Within r2SCAN, Sr5CaO6 in C2/m is found to have a single-crystal elastic constant C46 of 4.9 GPa.

tetragonal Ba2PtAu3Sb4 in P-4m2, tetragonal was studied in r2SCAN+rVV10, where its average net Bader charge per Ba atom equals 1.33 e, its average net Bader charge per Pt atom equals -0.90 e, its average net Bader charge per Au atom equals -0.77 e and its average net Bader charge per Sb atom equals 0.14 e.